Simulation summary

At the r2SCAN level, amorphous (In2O3)0.653(ZnO)0.347 (remark: a learned potential made the glass) shows a static dielectric constant of 14.9.
At the r²SCAN+rVV10 level, amorphous Si51H49 (at.%, 1.720 g/cm3) (remark: a learned potential made the glass) shows a Young's modulus of 42.1 GPa, a mean coordination of 3.99, a mean bond length of 2.338 Å, a formation energy of 0.142 eV/atom and a pressure of 1.2 GPa.
According to r2SCAN, amorphous Fe59Ni26B15 (remark: a learned potential made the glass) has a density of 7.744 g/cm³, a mean coordination of 12.2, a mean bond length of 2.474 Å and a formation energy of 0.0251 eV/atom.
According to r²SCAN with HSE06's shift, amorphous (HfO2)0.8(BaO)0.2 (remark: a learned potential made the glass) has a computed Tauc gap of 5.58 eV and a refractive index at 633 nm of 2.004.
According to r²SCAN with HSE06's shift, amorphous (SnO2)0.736(In2O3)0.149(ZnO)0.115 (remark: a learned potential made the glass) has a refractive index at 633 nm of 2.103.
At the r²SCAN with HSE06's shift level, amorphous As43Ge12Se45 (remark: a learned potential made the glass) shows a refractive index at 1550 nm of 2.932.
According to r²SCAN with HSE06's shift, amorphous Al64Hf15Zr11Y10 oxide (remark: a learned potential made the glass) has a computed Tauc gap of 5.75 eV and a refractive index at 633 nm of 1.844.
At the r²SCAN+rVV10 level, amorphous (Ta2O5)0.493(HfO2)0.418(SiO2)0.09 (remark: a learned potential made the glass) shows a density of 7.425 g/cm³, a Young's modulus of 87.0 GPa, a mean coordination of the cations of 5.67, a mean bond length of 1.988 Å and a formation energy of -3.18 eV/atom.
At the r²SCAN+rVV10 level, amorphous Ge47Se53 (remark: a learned potential made the glass) shows a density of 4.691 g/cm³, a Young's modulus of 27.5 GPa, a mean coordination of 2.93, a mean bond length of 2.475 Å and a formation energy of -0.138 eV/atom.
At the r2SCAN level, amorphous (HfO2)0.782(Al2O3)0.117(TiO2)0.101 (remark: a learned potential made the glass) shows a static dielectric constant of 16.9.
According to r²SCAN+rVV10, amorphous (SnO2)0.62(Ga2O3)0.17(ZrO2)0.211 (remark: a learned potential made the glass) has a density of 6.102 g/cm³, a Young's modulus of 133 GPa, a mean coordination of the cations of 5.70, a mean bond length of 2.044 Å and a formation energy of -2.16 eV/atom.
According to r2SCAN, amorphous Al0.61Si0.39O1.318N0.251 (remark: a learned potential made the glass) has a static dielectric constant of 7.79.
At the r²SCAN+rVV10 level, amorphous Si0.75Zr0.25O1.607N0.262 (remark: a learned potential made the glass) shows a density of 3.132 g/cm³, a Young's modulus of 94.6 GPa, a mean coordination of the cations of 4.41, a mean bond length of 1.787 Å and a formation energy of -2.80 eV/atom.
According to r²SCAN with HSE06's shift, amorphous In7Te76S17 (remark: a learned potential made the glass) has a refractive index at 1550 nm of 4.572.
At the r2SCAN level, amorphous Si43Te57 (remark: a learned potential made the glass) shows a static dielectric constant of 10.7.
At the r²SCAN with HSE06's shift level, amorphous Y55Si38Al7 oxide (remark: a learned potential made the glass) shows a computed Tauc gap of 6.09 eV and a refractive index at 633 nm of 1.787.